DFT results

| Compound | Case | Theory | Remark | Result |
|---|---|---|---|---|
| solid In(C9H19N)(C3HF6O)3 (C9H19N has SMILES CC1(C)CCCC(C)(C)N1, C3HF6O has SMILES [O-]C(C(F)(F)F)C(F)(F)F) | 4 formula units per primitive cell of the P21/c molecular crystal | r2SCAN-D4//rev-vdW-DF2 | the same calculation in rev-vdW-DF2 missed its lab check on differences between like compounds; melting and decomposition are ignored; this method overstates metal-organics' vapor pressures, on average over tenfold; a very soft mode may overstate the entropy and pressure | log10(p$_{vap}$/Pa) at 75 °C 0.7 |
| solid Os(C6H8)(C6H6) (C6H8 has SMILES C1=CCCC=C1) | molecular crystal, s.g. P212121, 4 f.u. per primitive cell, hypothetical, ruthenium-analogue packing | r2SCAN-D4//rev-vdW-DF2 | the same calculation in rev-vdW-DF2 missed its lab check on differences between like compounds; melting and decomposition are ignored; this method overstates metal-organics' vapor pressures, on average over tenfold | log10(p$_{vap}$/Pa) at 25 °C 0.4; log10(p$_{vap}$/Pa) at 50 °C 1.6; log10(p$_{vap}$/Pa) at 100 °C 3.5; log10(p$_{vap}$/Pa) at 150 °C 4.9; temperature for a sublimation pressure of 1 Torr 336 K |
| solid Zr(C6H10NO)2(NEt2)2 (C6H10NO has SMILES CN=C(C)C=C(C)[O-]) | 2 formula units per primitive cell of the C2/c molecular crystal | r2SCAN-D4//rev-vdW-DF2 | the same calculation in rev-vdW-DF2 missed its lab check on differences between like compounds; melting and decomposition are ignored; this method overstates metal-organics' vapor pressures, on average over tenfold | log10(p$_{vap}$/Pa) at 25 °C -1.6; log10(p$_{vap}$/Pa) at 100 °C 2.5; log10(p$_{vap}$/Pa) at 150 °C 4.4; log10(p$_{vap}$/Pa) at 200 °C 5.9; temperature for a sublimation pressure of 1 Torr 365 K |
| solid Cu(C14H28N3OS)2 (C14H28N3OS has SMILES CC(C)N(C(=O)N=C([S-])N(C(C)C)C(C)C)C(C)C) | molecular crystal, space group P-1, Z = 1 in the primitive cell | r2SCAN+rVV10//rev-vdW-DF2 | the same calculation in rev-vdW-DF2 missed its lab check on differences between like compounds; melting and decomposition are ignored; a very soft mode may overstate the entropy and pressure | log10(p$_{vap}$/Pa) at 25 °C -15.8; log10(p$_{vap}$/Pa) at 225 °C -0.8; log10(p$_{vap}$/Pa) at 275 °C 1.2; log10(p$_{vap}$/Pa) at 325 °C 2.8; temperature for a sublimation pressure of 1 Torr 576 K |
| OsF$_6$ in the solid state | molecular solid, orthorhombic Pnma, 4 formula units per unit cell | PBE0-D4//rev-vdW-DF2 | the same calculation in rev-vdW-DF2 missed its lab check on differences between like compounds; melting and decomposition are ignored; the crystal's vibrations may need more k-points; the crystal's electronic state is unsure; a free molecule's electronic state is unsure | log10(p$_{vap}$/Pa) at -125 °C 1.9; log10(p$_{vap}$/Pa) at -75 °C 4.9; log10(p$_{vap}$/Pa) at -25 °C 6.7; log10(p$_{vap}$/Pa) at 25 °C 7.8; temperature for a sublimation pressure of 1 Torr 151 K |
| solid Pd(C11H5F6N2)(acac) (C11H5F6N2 has SMILES FC(F)(F)c1cc(C(F)(F)F)c(-c2ccccn2)[n-]1) | molecular crystal, space group P-1, 2 formula units per primitive cell | r2SCAN+rVV10//rev-vdW-DF2 | the same calculation in rev-vdW-DF2 missed its lab check on differences between like compounds; melting and decomposition are ignored | log10(p$_{vap}$/Pa) at 25 °C -10.5; log10(p$_{vap}$/Pa) at 150 °C -2.1; log10(p$_{vap}$/Pa) at 200 °C -0.1; log10(p$_{vap}$/Pa) at 250 °C 1.6; temperature for a sublimation pressure of 1 Torr 541 K |
| solid In2(C2H6NO)2(Et)4 (C2H6NO has SMILES NCC[O-]) | molecular crystal, space group P21/c, Z = 2 in the primitive cell, hypothetical structure based on the Al analogue | r2SCAN-D4//rev-vdW-DF2 | the same calculation in rev-vdW-DF2 missed its lab check on differences between like compounds; melting and decomposition are ignored; this method overstates metal-organics' vapor pressures, on average over tenfold | log10(p$_{vap}$/Pa) at 25 °C -2.5; log10(p$_{vap}$/Pa) at 75 °C 0.4; log10(p$_{vap}$/Pa) at 125 °C 2.6; log10(p$_{vap}$/Pa) at 175 °C 4.2; temperature for a sublimation pressure of 1 Torr 387 K |
| solid Zr(C13H14)(OMe)(Me) (C13H14 has SMILES CC(C)(c1ccc[cH-]1)c1ccc[cH-]1) | 4 formula units per primitive cell of the P21/c molecular crystal | rev-vdW-DF2 | this method missed its lab check on differences between like compounds; melting and decomposition are ignored; this method overstates metal-organics' vapor pressures, on average over tenfold; this functional's sublimation energies depend on the pseudopotentials | log10(p$_{vap}$/Pa) at 25 °C -1.7; log10(p$_{vap}$/Pa) at 50 °C -0.2; log10(p$_{vap}$/Pa) at 100 °C 2.0; log10(p$_{vap}$/Pa) at 150 °C 3.8; temperature for a sublimation pressure of 1 Torr 375 K |